DFT results

diamond (C), point defect Cl_C, under the most favourable growth conditions for the dopant, Δμ_Cl = -1.2 eV and Δμ_C = 0.12 eV relative to the elemental phases; r2SCAN with HSE06 band edges (remark: not checked against measurements); energy of formation for net charge +1 with the electron chemical potential at the VBM: 13.74 eV; energy of formation for net charge 0 with the electron chemical potential at the VBM: 16.37 eV; energy of formation for net charge -1 with the electron chemical potential at the VBM: 20.12 eV; energy of formation for net charge -2 with the electron chemical potential at the VBM: 25.36 eV; ΔHf (EF = E_VBM + Eg/2): 16.37 eV
AlN(10-10) slab with a single H adsorbed on every top-layer N and a single NH2 on every top-layer Al, band of the bend of NH bonded to three Al (the higher in wavenumber of 2 such; one mode per cell) at the reacting site after the step N-H* + MoO2Cl2 → N-MoO2Cl* + HCl, computational cell 0.9 nm² in area; GGA-PBEsol (remark: not checked against measurements; the product may have lower forms; rough, from few k-points); absolute IR intensity A per cell (E ∥ surface, both directions summed): 130 km/mol
gaseous FeF2(CO)2, name: dicarbonyldifluoroiron; PBE0-D3(BJ)//ωB97X-D3(BJ) (remark: not checked against measurements; a ground state's spin is unsure); adiabatic IE: 9.12 eV; electron affinity (adiabatic): 2.03 eV; vertical detachment energy of the anion: 2.75 eV
AlCl* + H* → Al* + HCl* on Al/Sc-terminated Al3Sc(111); optB88-vdW//rev-vdW-DF2 (remark: the same calculation in rev-vdW-DF2 missed its lab check; only an estimate, as no saddle converged; the top lies below the separated reactants or products); reaction barrier referenced to the separately adsorbed reactants: 1.76 eV
diamond-cubic Ge, point defect W_Ge, charge state 0, 2 unpaired spins; HSE06 (partly with r2SCAN force constants) + T-matrix and Boltzmann transport (remark: the same calculation in r2SCAN missed its lab check; leaves out scattering by the defect's spin or reorientation; from a small supercell, whose images affect the defect strongly); phonon thermal conductivity at room temperature and a defect density of 1 × 10¹⁷ cm⁻³: 66.4 W/(m·K); lattice thermal conductivity κL (300 K, 1e18 defects/cm³): 65.3 W/(m·K); lattice thermal conductivity at room temperature for a defect concentration of 1 × 10¹⁹ cm⁻³: 58.2 W/(m·K); lattice thermal conductivity κL (300 K, 1e20 defects/cm³): 38.3 W/(m·K); lattice part of the thermal conductivity at room temperature with 1 × 10²¹ defects per cm³: 15.5 W/(m·K)
amorphous InGaZnO4, Ga atom (neighbours O at 1.83, 1.84, 1.89 and 1.94 Å; nearest metal Ga at 2.95 Å; 4.51 Å from the defect) at an O vacancy (charge +1; the missing O was bonded to 2 In and 1 Zn; nearest metals In at 1.9 Å, In at 2.2 Å, Zn at 2.5 Å, Ga at 3.4 Å and Ga at 3.6 Å); r2SCAN meta-GGA (remark: a learned potential made the glass; this form is never the stable one in HSE06); Ns↑ − Ns↓ in the atom's PAW sphere: 0.003 electrons; atomic p spin population (PAW sphere): 0.005 electrons; d-orbital spin population in the atom's PAW sphere: 0.002 electrons
4H-SiC, As_Si–N_C, 4H polytype, charge +1, spin 1/2, on the hexagonal site of C and the quasi-cubic site of Si, about Cs symmetry, nucleus: Si with 4 C at 1.88 Å, 3.03 Å from the atom with the most spin; HSE06 hybrid DFT (remark: the isotropic part lacks core polarization); ²⁹Si principal hyperfine coupling constant (smallest in magnitude): -16.5 MHz; median-magnitude eigenvalue of A(²⁹Si): -17.3 MHz; ²⁹Si HF tensor principal value Aii (largest in magnitude): -22.6 MHz
V_O+H complex in a-GaZnO with Ga:Zn = 5:1, H attached to both Ga (1.71 Å) and Zn (1.74 Å), 2.61 Å from the closest O, charge state q = 0; r2SCAN meta-GGA (remark: a learned potential made the glass); Bader net charge on hydrogen: -0.46 e